Simulation summary

IrSrCsH6 (F-43m, no. 216) / rev-vdW-DF2 / lowest ω_opt(Γ) (< 0 if imaginary): 65.70 1/cm
BeCdSeTe (Pmm2), +1% uniaxial strain along [001] / rMS-RPBEl / volume per atom: 26.0 Å³/atom
barium antimonate (BaSb2O6) (C2/m, no. 12) / LDA (remark: doubtful) / direction-averaged hole mass mh (harmonic mean): 2.379 m_0
GaZn2CuBa (Imm2, no. 44) / MACE-MPA-0 (machine-learned potential) / bulk modulus K: 40 GPa
Al3Co5 (Im-3m, no. 229) / PBEsol / bulk modulus K: 192 GPa
MgHgS2 (R-3m), +0.5% biaxial strain in the (0001) plane / PET-OMAD-S+D3(BJ) (machine-learned potential) / elastic strain energy: 0.284 meV per atom / half-trace of the in-plane stress tensor (compression negative): 0.386 GPa
Sn2HfS5Se (Cm, no. 8) / rVV10 (remark: doubtful: the gap is so narrow that the bands may be inverted) / direction-averaged hole mass mh (harmonic mean): 0.479 m_0
BaLa3 (P4/mmm) / PBEsol / density of electronic states g(E) within roughly 0.2 eV on either side of the Fermi level: 1.332 states/eV per atom / average Fermi velocity: 3.176 10⁵ m/s / Hill-averaged shear modulus GH: 14.56 GPa / polycrystalline Young's modulus (Hill): 35.33 GPa / elastic constant C11: 48.70 GPa / elastic constant C12: 0.00 GPa
Cd4BeSe3Te2 (Imm2, no. 44), at 1 GPa / PBEsol / calculated Eg^dir: 0.564 eV
AlCuAuZr (F-43m, no. 216) / HISS (remark: without LO-TO splitting) / highest phonon wavenumber at q = 0 (without LO–TO splitting): 235 1/cm
Mo4WTa (P-3m1, no. 164) / PBEsol / formation enthalpy: -0.08 eV per atom
Sn2Ir2Cd (P-3m1, no. 164), +3% biaxial strain in the (0001) plane, other dimensions held / r2SCAN / calculated bandgap energy: 0.00 eV